orthorhombic CrVO₄ was studied in Boltzmann equation in the hybrid HSE06 (remark: without scattering by spins), where its κ_ph anisotropy ratio (max/min, 300 K, HSE06-BTE) equals 1.12, its smallest principal value of the HSE06 BTE lattice thermal conductivity tensor at 300 K equals 26.71 W m-1 K-1, its orientationally averaged κ_ph at T = 300 K from the BTE with HSE06 force constants equals 28.34 W m-1 K-1 and its average lattice thermal conductivity at 300 K for a grain size of 50 nm (HSE06) equals 12.0 W m-1 K-1. Sc4Ge3 (I-43d) was studied in Boltzmann equation in the hybrid HSE06 (remark: without scattering by electrons; metallic, and in good metals electrons carry most of the heat; the lattice part leaves out scattering by electrons, so may be too high), where its κ_ph anisotropy ratio (max/min, 300 K, HSE06-BTE) equals 1.00, its smallest principal value of the HSE06 BTE lattice thermal conductivity tensor at 300 K equals 5.69 W m-1 K-1 and its orientationally averaged κ_ph at T = 300 K from the BTE with HSE06 force constants equals 5.69 W m-1 K-1. Zn2NiSeO6 (C2/c) was studied in Boltzmann equation in the hybrid HSE06 (remark: without scattering by spins), where its κ_ph anisotropy ratio (max/min, 300 K, HSE06-BTE) equals 1.40, its smallest principal value of the HSE06 BTE lattice thermal conductivity tensor at 300 K equals 10.34 W m-1 K-1 and its κ_l,avg (HSE06, T = 300 K) equals 12.75 W m-1 K-1. TaV2O6 (P1) was studied in Boltzmann equation in the hybrid HSE06 (remark: without scattering by spins), where its κ_ph anisotropy ratio (max/min, 300 K, HSE06-BTE) equals 1.28, its smallest principal value of the HSE06 BTE lattice thermal conductivity tensor at 300 K equals 8.86 W m-1 K-1 and its κ_l,avg (HSE06, T = 300 K) equals 10.2 W m-1 K-1. CoTi₂O₂(PO₄)₂ (P2₁/c, No. 14) was studied in Boltzmann equation in the hybrid HSE06 (remark: without scattering by spins), where its κ_ph anisotropy ratio (max/min, 300 K, HSE06-BTE) equals 1.34, its smallest principal value of the HSE06 BTE lattice thermal conductivity tensor at 300 K equals 4.08 W m-1 K-1 and its κ_l,avg (HSE06, T = 300 K) equals 4.61 W m-1 K-1. Within Boltzmann equation in the hybrid HSE06, FeGa₂Se₄ (P-42m, No. 111) (remark: without scattering by spins) is found to have a κ_ph anisotropy ratio (max/min, 300 K, HSE06-BTE) of 1.43, a smallest principal value of the HSE06 BTE lattice thermal conductivity tensor at 300 K of 8.60 W m-1 K-1 and a κ_l,avg (HSE06, T = 300 K) of 11.06 W m-1 K-1. In the lab, Cu2GeSe3 (low-temperature modification) shows a thermal conductivity of 2.4 W/(m K) (sample with excess chalcogen). Within Boltzmann equation in the hybrid HSE06, Cu₂GeSe₃ (Cc, No. 9) is found to have a κ_ph anisotropy ratio (max/min, 300 K, HSE06-BTE) of 1.30, a smallest principal value of the HSE06 BTE lattice thermal conductivity tensor at 300 K of 2.53 W m-1 K-1, a mean relative phonon linewidth at 300 K (BTE, HSE06) of 4.28 % and a κ_l,avg (HSE06, T = 300 K) of 2.91 W m-1 K-1. CsNiCrF₆ (Imma, No. 74) was studied in Boltzmann equation in the hybrid HSE06 (remark: without scattering by spins), where its κ_ph anisotropy ratio (max/min, 300 K, HSE06-BTE) equals 1.28, its smallest principal value of the HSE06 BTE lattice thermal conductivity tensor at 300 K equals 1.29 W m-1 K-1 and its orientationally averaged κ_ph at T = 300 K from the BTE with HSE06 force constants equals 1.50 W m-1 K-1. Within Boltzmann equation in the hybrid HSE06, Ti₂VO₄ (Fdd2, No. 43) (remark: without scattering by spins) is found to have a κ_ph anisotropy ratio (max/min, 300 K, HSE06-BTE) of 1.61, a smallest principal value of the HSE06 BTE lattice thermal conductivity tensor at 300 K of 7.83 W m-1 K-1 and a κ_l,avg (HSE06, T = 300 K) of 9.91 W m-1 K-1. zinc-blende GeSi (F-43m) was studied in Boltzmann equation in the hybrid HSE06, where its κ_ph anisotropy ratio (max/min, 300 K, HSE06-BTE) equals 1.00, its smallest principal value of the HSE06 BTE lattice thermal conductivity tensor at 300 K equals 136.17 W m-1 K-1, its mean relative phonon linewidth at 300 K (HSE06) equals 0.1 % and its orientationally averaged κ_ph at T = 300 K from the BTE with HSE06 force constants equals 136.17 W m-1 K-1. MgVO₃ (Cmcm, No. 63) was studied in Boltzmann equation in the hybrid HSE06 (remark: without scattering by spins), where its κ_ph anisotropy ratio (max/min, 300 K, HSE06-BTE) equals 1.31, its smallest principal value of the lattice thermal conductivity tensor at 300 K (HSE06) equals 12.8 W m-1 K-1 and its orientationally averaged κ_ph at T = 300 K from the BTE with HSE06 force constants equals 15.21 W m-1 K-1. BaZrTe₃ (Pnma, No. 62) was studied in Boltzmann equation in the hybrid HSE06 (remark: k-mesh untested), where its κ_ph anisotropy ratio (max/min, 300 K, HSE06-BTE) equals 2.93, its smallest principal value of the lattice thermal conductivity tensor at 300 K (HSE06) equals 0.68 W m-1 K-1 and its orientationally averaged κ_ph at T = 300 K from the BTE with HSE06 force constants equals 1.17 W m-1 K-1.